Simulation summary

Cs1 O6 Ta1 U1 (Imma) by r2SCAN → ΔHf -3.09 eV/atom
Ga2 La3 Zn3 (Cmcm) by r2SCAN → ΔHf -0.53 eV/atom
Pd3 Sc2 Si1 (P6_3/mmc) by r2SCAN → ΔHf -0.88 eV/atom
As1 Ca1 O6 Sb1 (P-31c) by r2SCAN → ΔHf -1.99 eV/atom
Hf2 Ir1 Rh5 (Pbam) by r2SCAN → ΔHf -0.79 eV/atom
Fe2 Mo1 Rh5 (I4/mmm) by r2SCAN → ΔHf -0.17 eV/atom
Au4 Zn5 (C2/m) by r2SCAN → ΔHf -0.19 eV/atom
Ag1 C1 Y2 (P2_1/m) by r2SCAN → ΔHf -0.33 eV/atom
C2H4CdCl2N4 (P2_1/c) by r²SCAN+rVV10 → ΔHf -0.45 eV/atom
Cr1 Ga1 Mn1 Rh1 (F-43m) by r2SCAN → ΔHf -0.44 eV/atom
Al1 V14 (P4_2/mnm) by r2SCAN → ΔHf 0.00 eV/atom
La2IrZn3 (Cm) by r2SCAN → ΔHf -0.51 eV/atom
Ac1 Cu1 H1 Sb1 (P3m1) by r2SCAN → ΔHf -0.87 eV/atom
K2TaCl4F2 (C2/m) by r²SCAN+rVV10 → ΔHf -2.44 eV/atom
Sb2 Ti1 V5 (P-4m2) by r2SCAN → ΔHf -0.28 eV/atom
La2CoIn8 (P4/mmm) by r2SCAN → ΔHf -0.43 eV/atom
Cr1 Cs2 O10 P3 (P2_1/c) by r²SCAN+U → ΔHf -2.55 eV/atom
Al5 Au1 La1 Ni1 (Imm2) by r2SCAN → ΔHf -0.60 eV/atom
Ag5 Ga1 Y6 (Cmmm) by r2SCAN → ΔHf -0.39 eV/atom
Mg2 Sc1 (Cmcm) by r2SCAN → ΔHf -0.02 eV/atom
Sc1 Te5 (Cm) by r²SCAN+rVV10 → ΔHf -0.50 eV/atom
Am1 O2 Rb1 (R-3m) by r2SCAN → ΔHf -2.54 eV/atom
Hf1 In2 Sc5 (Pbam) by r2SCAN → ΔHf -0.31 eV/atom
MnZn6Al (P4/mmm) by r2SCAN → ΔHf -0.01 eV/atom